First-principles data

A chlorine–fluorine defect pair (Cl$_\text{O}$–F$_\text{i}$) in m-zirconia (charge +1, spin 1/2, on the O site with 3 Zr at a mean 2.09 Å, about C1 symmetry, nucleus: Zr with 7 O at 2.04 to 2.36 Å and 1 Cl at 2.92 Å, 2.18 Å from the atom with the most spin) was studied in PBEsol on HSE06 geometries (remark: this charge is never the stable one; the isotropic part lacks core polarization), where its axial ⁹¹Zr hyperfine coupling b (A∥ = a + 2b) equals 0.37 MHz.
Within r2SCAN on HSE06 geometries, C on O's site next to Sr on Hf's site in HfZrO4 (Pc) (polar orthorhombic phase, Hf and Zr in alternate (001) planes, charge +1, spin 1/2, on the O site with 2 Hf and 2 Zr at a mean 2.19 Å, about C1 symmetry, nucleus: Zr with 7 O at 2.01 to 2.31 Å, 3.26 Å from the atom with the most spin) (remark: this charge is never the stable one; the isotropic part lacks core polarization; in a test radical the isotropic part was over 25% off the all-electron value) is found to have an axial ⁹¹Zr hyperfine coupling b (A∥ = a + 2b) of -2.00 MHz.